CCSD(T)//PBE0-D3(BJ) predicts that the gas-phase reaction GaCl2(NEtMe) → GaCl2(NHMe) + C2H4 (remark: not checked against measurements) has a heat of reaction at 298 K (ΔH, negative if exothermic) of 77.9 kJ mol⁻¹.
r²SCAN-D4/SMD//B3LYP-D4 predicts that the reaction of the F⁻ anion with NbO(OH)2–ONbO(OH)2 (model compound for Nb2O5) that cleaves the Nb–O linkage in water (1 M etchant, 3 more waters treated explicitly, bond from the metal to the incoming group forms first) (remark: this method missed its lab check; the metal has fewer neighbors than in many solids, so may react far more easily than its film; the metal may hold too few waters; ωB97M-V's barriers on metals are below measured ones; forms with a further bridge, which can be much lower, were left out) has a Gibbs free energy barrier at 25 °C (largest rise from the reactants or any preceding minimum) of 44.7 kJ mol⁻¹ and a log10 of the Eyring rate constant per bond (s⁻¹) at 25 °C and 1 M etchant of 5.0.
r2SCAN gives an O atom (bonded to 3 In and 1 Zn; 3.19 Å from the defect) at interstitial H (charge -1; as a hydroxyl; nearest metals Zn at 2.4 Å, In at 2.5 Å, In at 2.5 Å, In at 2.6 Å and Ga at 2.9 Å) in amorphous InGaZnO4 of low density (5.53 g/cm³) (remark: not checked against measurements; a learned potential made the glass; it may ionize in a larger cell; metals trap two of the electrons, and in HSE06 such forms are almost never as stable as charge +1; without the cell's charged background, about 0.2 eV higher per unit of positive charge; with the core hole its sign may differ) an O 1s XPS binding energy shift (initial-state approximation) referenced to the mean of all O sites in the defect-free film of 0.11 eV and an initial-state chemical shift of the O 1s XPS binding energy from the same atom's defect-free value of 0.02 eV.
r²SCAN+rVV10 gives an F atom (bonded to Mo; F-Mo 1.86 Å) of intact adsorbed MoF6 on (110) surface of molybdenum with a 2×1 superstructure of oxygen in threefold hollows at half-monolayer coverage (0.89 nm⁻² coverage) (remark: partly dissociated, with a bond stretched by over 18%; at best metastable, as a reacted form is lower; a bond of the surface opens) a height relative to the topmost heavy atom of the surface before adsorption of 3.3 Å.
r2SCAN predicts that an O atom (bonded to 3 Zn; to 4 Zn without the defect; 2.96 Å from the defect) at interstitial H (charge -1; as H on metal; nearest metals Zn at 1.6 Å, Zn at 1.6 Å, Zn at 2.6 Å, Zn at 2.8 Å and Zn at 3.5 Å) in gallium zinc oxide (amorphous, 1 Ga per 2 Zn) (remark: such values missed their lab check; a learned potential made the glass; usually not the lowest form at this charge; includes a lasting rearrangement of the glass) has a ¹⁷O quadrupole coupling C_Q (eQV_zz/h) of 4.51 MHz and a quadrupolar asymmetry parameter η_Q of 0.19.
PBE0-D3(BJ) predicts that the gas-phase reaction Bi(NMe2)3 + HF → BiF(NMe2)2 + HNMe2 has an imaginary frequency of the transition state (absolute value) of 176 1/cm, a d(F-H) of the breaking bond in the transition state of 1.125 Å, a d(Bi-N) of the breaking bond in the transition state of 2.259 Å, a r‡(N···H), forming of 1.282 Å and a r‡(Bi···F), forming of 2.859 Å.
ωB97M-V//ωB97X-D3(BJ) predicts that the I-loss channel forming SiHFBr⁻ in DEA to gaseous SiHFBrI (remark: not checked against measurements) has a 0 K thermochemical limit for the reaction of 0.89 eV.
PBE0-D3(BJ) predicts that the gas-phase reaction Hf(NEt2)4 + H2S → Hf(NEt2)3(SH) + HNEt2 (remark: not checked against measurements; the barrier from the reactants' complex may be much higher) has a Δ‡H (one step, 298 K, from separated reactants) of -7.7 kJ mol⁻¹ and a ΔS‡ (298 K, 1 bar), one step, relative to separated reactants of -177 J/(mol K).
r²SCAN+rVV10 predicts that a coherent epitaxial Mo film on Rh(100) (2 monolayers) has an electron work function of 4.64 eV, a shortest distance between the first layer and substrate Rh atoms of 2.67 Å, a Bader partial charge per atom in the first layer of 0.47 e, an absolute value of the Hirshfeld-projected spin moment per atom, top layer of 0.00 μ_B and a d-band centre of the outermost atomic layer, referenced to the Fermi energy of -0.19 eV.
r²SCAN+rVV10 gives SiF4 adsorbed on the clean, buckled-dimer Ge(100)-p(2×2) surface (non-dissociative adsorption, θ = 0.78 nm⁻²) an adsorption-induced deformation energy of the surface of 0.00 eV, an energy cost of distorting the adsorbate from its free geometry to its adsorbed geometry of 0.00 eV, an interaction energy of adsorbate and substrate frozen in their adsorbed geometries of -0.31 eV, an E_ads,nl (nonlocal dispersion part of the adsorption energy) of -0.17 eV, a ΔZPE of adsorption of 0.01 eV and a maximum harmonic frequency of the adsorbate of 1021 1/cm.
r²SCAN+rVV10 predicts that Mo_5/W2N(001), tetragonal β-Mo2N prototype, unterminated (no chemical reaction with the support) (remark: this method missed its lab check; rests on an intact structure that is metastable against reacting with the surface; the slab's magnetism may be an artefact; the surface is metastable, as it has a lower form) has an energy of the heaped or upright form less the flat-lying form of 0.31 eV.
HSE06//r²SCAN+rVV10 gives Si(111), with one H on each top Si atom, after replacing 0.9 H per nm² by Cl (1.15 nm² cell) (remark: r2SCAN+rVV10 missed its lab check on level shifts) a vacuum potential energy step change from the unmodified surface, relative to the deep-slab potential of 0.22 eV.
r2SCAN predicts that one N atom replacing one O atom in amorphous In-Zn oxide (In:Zn atomic ratio 1:2) (O site coordinated by two Zn (2.00, 2.09 Å) and two In (2.08, 2.09 Å) in the pristine host) (remark: a learned potential made the glass; not checked against measurements, and a related check on crystals missed; a single hole may be bound too weakly; one site in one model; may include the glass's own relaxation; includes a lasting rearrangement of the glass) has an effective electron–electron correlation energy U of -0.26 eV.
r²SCAN + T-matrix and Boltzmann transport gives H on O's site in β-Ga2O3 [C2/m] (threefold (two tetrahedral Ga neighbors) O site, charge +1, no free-carrier scattering, 1e20 defects/cm³) (remark: this method missed its lab check on dopants that give free carriers; the defect's scattering is probably a little low) an avg. phonon-defect scattering rate (ΔIFC only, f = 1.5 THz) of 0.88 ns⁻¹, an avg. phonon-defect scattering rate (ΔIFC only, f = 2 THz) of 3.1 ns⁻¹, an avg. phonon-defect scattering rate (ΔIFC only, f = 3 THz) of 45 ns⁻¹, an avg. phonon-defect scattering rate (ΔIFC only, f = 4 THz) of 48 ns⁻¹ and an avg. phonon-defect scattering rate (ΔIFC only, f = 6 THz) of 55 ns⁻¹.
vdW-DF2 predicts that CHF3 adsorbed on bare TiN(100) (coverage 0.86 per nm², intact) (remark: the same calculation in r2SCAN+rVV10 missed its lab check; the program warned about an electronic state) has an adsorption energy, negative when adsorption is favourable of -0.30 eV.
HSE06 predicts that Pd5ZnP (palladium zinc phosphide) [P4/mmm, #123] (r2SCAN-optimized geometry) has a G/A (ballistic) across (001) of 0.512 ×10¹⁵ S/m², a G/A (ballistic) across (100) of 0.401 ×10¹⁵ S/m², a G/A (ballistic) across (110) of 0.442 ×10¹⁵ S/m², a G/A (ballistic) across (101) of 0.464 ×10¹⁵ S/m² and a G/A (ballistic) across (111) of 0.470 ×10¹⁵ S/m².